formula & case & method & remark & result \\
\hline
bare, unpassivated amorphous InGaZnO$_4$ & F atom (bonded to Mo, and to Zn of the surface) of intact adsorbed MoF6, adsorbed at a surface density of 0.86 × 10¹⁴ per cm² & PBEsol ΔSCF on r²SCAN+rVV10 geometries & not checked against measurements; one small patch, and a learned potential made the glass; partly dissociated, with a bond stretched by over 18%; a bond of the surface opens & E$_B$(F 1s) − E$_B$(F 1s, F bonded to Mo in MoF$_6$ gas) -2.32 eV \\
AlCl3 adsorbed on α-cristobalite SiO2(101) with 4.9 NH2 per nm² & coverage 0.61 per nm², intact & r²SCAN+rVV10 & not checked against measurements; the surface is metastable, as it has a lower form & E(adsorbate/surface) − E(surface) − ½E(Al$_2$Cl$_6$) -1.62 eV \\